Calculated properties

an unsupported (10-10) nanosheet of 6 cation layers taken from the wurtzite polymorph of GaN (P6_3mc) (2×1 surface unit cell, area 33 Å², H2O adsorbed on both sides, 5 on each) was studied in r²SCAN on r²SCAN+rVV10 geometries (remark: not checked against measurements; some molecules are loosely bound and turn easily; sensitive to the arrangement of H), where its magnitude of the difference between its faces' vacuum levels equals 0.02 eV.

Within r²SCAN+rVV10, one NH3 molecule in borophosphosilicate glass with three B and two P to 14 Si (modelled as Si28B6P4O75) (at one cell's bottleneck, in a ring of 9 Si, 1 P and 10 O atoms, centred 2.12 Å from the nearest atom of the undisturbed glass, closest contact H to O 1.93 Å, at the transition state) (remark: the glass is a bond-switching model; a lower path may be missing) is found to have a Bader charge of the molecule of 0.01 e, a longest bond length in the molecule of 1.017 Å, a largest displacement of an atom of the glass of 0.66 Å and a strain energy of the glass of 0.55 eV.

Within optB88-vdW//rev-vdW-DF2, the formation of adsorbed cyclopentadiene and H* from cyclo[CH2CH2CHCHCH]* on Rh(111) (remark: not checked against measurements) is found to have a reaction energy (each species adsorbed separately) of -0.33 eV.

a 5-atom Ag cluster on a θ-TaN(0001) slab whose next N plane is replaced entirely by NH (no reaction with the surface) was studied in RPBE (remark: the same calculation in r2SCAN+rVV10 missed its lab check; a larger cell may hold a lower, longer shape; an idealized termination), where its energy of the heaped or upright form less the flat-lying form equals 0.31 eV.

Within r²SCAN+rVV10, polar orthorhombic HfO2 (space group Pca2_1) with 3.12% of the cations replaced by La and 1.56% of the anions replaced by F (stress-free, single Hf31LaO63F special quasirandom structure, collective polarization reversal through the Pbcm intermediate with oxygen crossing the cation planes) (remark: not checked against measurements) is found to have a switching barrier of 159.0 meV per formula unit, an energy of the reversed state relative to the start, with the dopants left in place of -0.1 meV per formula unit and a spontaneous polarization (half the charge switched along c) of 66.8 μC/cm².

The reaction RuCp2 → C10H9Ru* + H* (by C-H scission; RuCp2 = bis(cyclopentadienyl)ruthenium) on NiAl(110) (clean surface) (surface cell area 0.92 nm²) was studied in RPBE//r²SCAN+rVV10 (remark: not checked against measurements), where its reaction energy (from the separated reactants to the adsorbed products, with the surface annealed) equals 0.94 eV.

Within rev-vdW-DF2, subsurface interstitial O under the Cu(111) surface (the most weakly bound atom of an adsorbed layer of 15.8 O atoms/nm² (8 per cell), with the others left on the surface, most stable site 2.15 to 4.3 Å deep) (remark: metastable, as a structure with a displaced host atom lies over 1 eV lower) is found to have a height of O above the clean surface's top atoms of -3.00 Å, a distance from O to the nearest Cu of 1.95 Å, a distance from O to the nearest other O of the layer of 4.62 Å and a Bader charge of O of -1.09 e.

Within r²SCAN+rVV10, the reaction HfCp(NMe2)3 → C11H22HfN3* + H* (by C-H scission; HfCp(NMe2)3 = (cyclopentadienyl)tris(dimethylamido)hafnium) at a full inhibitor layer of benzaldehyde (bound by benzaldehyde → C7H5O* + ½ H2; 2.5 per nm²) on bare (0001) face of ruthenium (surface cell area 1.57 nm²) is found to have a reacting C-H distance at the transition state of 1.75 Å, a reacting H-Ru distance at the transition state of 1.75 Å and a reacting C-Ru distance at the transition state of 3.40 Å.

Within ωB97X-D3(BJ), gaseous BOBr⁻ (doublet, anion of: bromooxoboron) is found to have a B-O distance of 1.237 Å, a B-Br distance of 2.213 Å and a Br-B-O angle of 128 degrees.

Within rev-vdW-DF2//r²SCAN+rVV10, SiMe3(NH2) adsorbed on hydroxylated α-Al2O3(0001), with 15.3 bridging OH per nm² (0.73 intact molecules per nm²) (remark: not checked against measurements) is found to have an adsorption energy (negative if bound) of -0.64 eV.

Within vdW-DF2, acetylacetone (enol) adsorbed on bare CoSi2(111), ending in a Si-Co-Si trilayer (0.91 intact molecules per nm²) is found to have a shortest bond from adsorbate O to surface Si of 1.71 Å.

Within transition-state theory on optB88-vdW//r²SCAN+rVV10, bis(ethylcyclopentadienyl)ruthenium adsorbed on a full inhibitor layer of pivalic acid (bound by tBuCOOH → C5H9O2* + ½ H2; 3.9 per nm²), less one molecule per cell, on TiN(100) (clean surface) (lateral cell area 1.78 nm², under 10 Pa of gas) (remark: not checked against measurements; its electronic state is in doubt; with estimated vibrations) is found to have a log10 of the equilibrium fractional coverage by the intact molecule, ignoring reactions (250 °C) of -7.8.

The reaction Ru(tmm)(CO)3 → Ru(tmm)(CO)2* + CO* (Ru(tmm)(CO)3 = tricarbonyl(trimethylenemethane)ruthenium) at a full inhibitor layer of ethanol (bound by EtOH → C2H5O* + ½ H2; 5.4 per nm²) on bare (0001) face of cobalt (surface cell area 1.47 nm²) was studied in optB88-vdW//r²SCAN+rVV10 (remark: not checked against measurements; a spectator ligand has slipped on or left its metal; the inhibitors move aside, over an unknown barrier), where its reaction energy (from the separated reactants to the adsorbed products) equals 0.25 eV.

Within rev-vdW-DF2, V8C7 [P4332, no. 212] is found to have a volume of 9.5 Å³/atom.

Within r²SCAN+rVV10 on rescaled rev-vdW-DF2 geometries, Ag substituting for one Si atom in the outermost atomic layer of Si-terminated NbSi2(10-12) (remark: the same calculation in rev-vdW-DF2 missed its lab check on pure metals) is found to have a substitution energy (Ag taken from solid Ag, Si returned to solid Si) of 1.67 eV and a segregation energy (from the like site 4.1 Å deep, negative if this site is favored) of -0.94 eV.

Within HISS, non-defect O atom near the interface of a-InGaZn4O7 with an a-Al2O3 overlayer (1.9 Å into the amorphous Al2O3 from interface 1, total charge +1, reaction: O-H → H on another O, sought towards the channel's middle) (remark: one path at one site in one model; the products have a lower arrangement; not checked against measurements) is found to have a reverse barrier of 0.77 eV and a reaction energy (final less initial state) of 0.99 eV.

gaseous AlH(NMe3) (name: hydrido(trimethylamine)aluminium) was studied in r²SCAN-D4//ωB97X-D3(BJ) (remark: not checked against measurements; more diffuse functions might bind the anion more; the ion is at best metastable; a dipole-bound anion wouldn't show in this basis), where its adiabatic electron affinity (the anion is in loosely held pieces) equals -0.21 eV.

Within ωB97M-V//ωB97X-D3(BJ), the gas-phase dissociative electron attachment e⁻ + ZrCpCl2 → ZrCl2⁻ + Cp (remark: not checked against measurements) is found to have a thermochemical threshold energy at 0 K of 3.24 eV.

A Zn atom (bonded to 4 O; 3.17 Å from the defect) at an O vacancy holding one H (charge +1; as H on metal; the missing O was bonded to 3 Ga; nearest metals Ga at 1.7 Å, Ga at 1.8 Å, Ga at 2.2 Å, Ga at 3.5 Å and Ga at 3.5 Å) in amorphous Ga-Zn oxide (Ga:Zn = 5:1) was studied in DFT-r2SCAN (remark: not checked against measurements; a learned potential made the glass; without the cell's charged background, about 0.2 eV higher per unit of positive charge; with the core hole its sign may differ), where its initial-state Zn 1s binding-energy shift (relative to its element's mean in the defect-free film) equals 0.32 eV and its initial-state Zn 1s binding-energy shift (relative to the same atom without the defect) equals 0.47 eV.

Within r²SCAN+rVV10, an isolated Co adatom on H-covered Si(111) (H bound 1:1 to the top-layer Si atoms) (remark: this method missed its lab check on metal adatoms; one such structure, met by chance) is found to have an adsorption energy from the free atom, once it has entered or rearranged the surface of -3.248 eV.

The jump of one host Si atom into a neighboring Si vacancy in CaSi2 [R-3m] (2.38 Å jump with fractional vector -0.33, 0.33, 0.03, from the 6c Si site whose nearest neighbor is Si at 2.38 Å to an equivalent one) was studied in DFT-PBEsol (remark: not checked against measurements), where its energy barrier equals 0.08 eV.

Within a collision-limit estimate on ωB97M(2)//PBE0-D3(BJ), the gas-phase reaction YEtCl2 → YCl2 + Et (remark: not checked against measurements) is found to have a log10 of an upper bound on the high-pressure rate constant in s⁻¹ (200 °C) of -10.6, a log10 of an upper bound on the high-pressure rate constant in s⁻¹ (300 °C) of -5.4 and a log10 of an upper bound on the high-pressure rate constant in s⁻¹ (400 °C) of -1.8.

Within optB88-vdW//rev-vdW-DF2, splitting of molecularly adsorbed O2 into 2 O adatoms on Al/Co-terminated CoAl(110) (remark: the same calculation in rev-vdW-DF2 missed its lab check; it probably has a faster way to split) is found to have an activation barrier from the adsorbed reactant of 0.02 eV and an energy of the transition state relative to the gas-phase reactant of -2.31 eV.

An In atom (bonded to 5 O at 2.03 to 2.20 Å) in reduced-density amorphous InGaZnO4 (ρ = 4.75 g cm⁻³) (defect-free quenched configuration #7) was studied in LAK on r²SCAN geometries (remark: such values missed their lab check, which had only other elements; a learned potential made the glass), where its quadrupole coupling C_Q of ¹¹⁵In equals 159 MHz.